Computed values

tetragonal Np2Pt2In (space group P4/mbm), (100)-oriented surface, thickness t = 11.4 Å | DFT-PBEsol | vacuum work function 3.3 eV
tetragonal SrRhCoAs2 (space group I-4m2), (100)-oriented surface, thickness t = 5.9 Å | HSE12 | vacuum work function 4.2 eV
tetragonal HfTaGe (space group P4/nmm), (001)-oriented surface, thickness t = 22.2 Å | DFT (r2SCAN) | vacuum work function 2.9 eV
Co8Au (space group I4/mmm), (001) surface, 3.5 Å film | HISS (remark: doubtful: the run may have ended in a false, metastable or unconverged electronic or spin state) | vacuum work function 4.1 eV
Ta2Fe3Co, (10-10)-cut slab, roughly 12 angstroms thick, using the ordered phase's crystallographic axes | DFT (r2SCAN) (remark: doubtful) | vacuum work function 4.4 eV
Mg2Zn2Al, (100)-cut slab, roughly 13 angstroms thick, using the ordered phase's crystallographic axes | DFT-PBEsol | vacuum work function 3.8 eV
TaNiGe (space group Pnma), (010) surface, 3.7 Å film | DFT (r2SCAN) | vacuum work function 4.5 eV
trigonal HfTaN2 (space group P-3m1), (10-10)-oriented surface, thickness t = 7.7 Å | hybrid DFT (HSE06) | vacuum work function 4.1 eV
tetragonal Ti2Co2Cu (space group P4/mbm), (100)-oriented surface, thickness t = 13.3 Å | DFT (r2SCAN) | vacuum work function 3.8 eV
HfZr2TiTe8 (space group P2/m), sheet, 1 layer | r2SCAN+D3(BJ) | vacuum work function 4.9 eV
tetragonal LaCu2GaSn (space group P4/nmm), (100)-oriented surface, thickness t = 10.9 Å | r2SCAN+SOC (remark: doubtful: the cells may differ in a second way, such as a distortion that only some of them made, so their differences needn't come from the stated change) | vacuum work function 4.0 eV
tetragonal PtNi3Al4 (space group I4/mmm), (100)-oriented surface, thickness t = 10.3 Å | DFT-PBEsol | vacuum work function 4.9 eV
tetragonal YC2, (001)-oriented surface, thickness t = 6.1 Å | DFT-PBEsol | vacuum work function 4.4 eV
trigonal Ta2Nb (space group P-3m1), (10-10)-oriented surface, thickness t = 16.1 Å | WC | vacuum work function 4.0 eV
monoclinic PtPd6Au2 (space group C2/m), (001)-oriented surface, thickness t = 15.8 Å | DFT-PBEsol | vacuum work function 5.2 eV
Sr2Rh, (111)-cut slab, thickness ≈ 8 Å, La substituted for the outermost Sr | hybrid DFT (HSE06) | vacuum work function 2.7 eV
Co3CuAl4 (space group P4/mmm), (110) surface, 10.0 Å film | hybrid DFT (HSE06) | vacuum work function 4.7 eV
monoclinic La2Mn2CGe2 (space group C2/m), (010)-oriented surface, thickness t = 4.1 Å | DFT-PBEsol | vacuum work function 3.3 eV
tetragonal Ta5W4Ru (space group P4/mmm), (110)-oriented surface, thickness t = 4.5 Å | hybrid DFT (HSE06) | vacuum work function 4.7 eV
rhombohedral BaSrPtZn (space group R3m), (11-20)-oriented surface, thickness t = 6.7 Å | DFT (LDA) | vacuum work function 2.9 eV
tetragonal Pt8Ge (space group I4/mmm), (001)-oriented surface, thickness t = 5.9 Å | DFT (r2SCAN) | vacuum work function 5.6 eV
Nb5V (space group C2/m), (110) surface, 12.2 Å film | DFT-PBEsol | vacuum work function 3.7 eV
orthorhombic AlSn4 (space group Ccce), (001)-oriented surface, thickness t = 6.6 Å | DFT (LDA) | vacuum work function 4.3 eV
W (space group Pm-3n), (110) surface, 15.1 Å film | DFT (r2SCAN) | vacuum work function 4.7 eV; vs expt.: W (phase not stated): work function = 5.25 eV (single crystal, (110) face, 298 K, cleaned by flashing to 2100 K, field emission electron beam)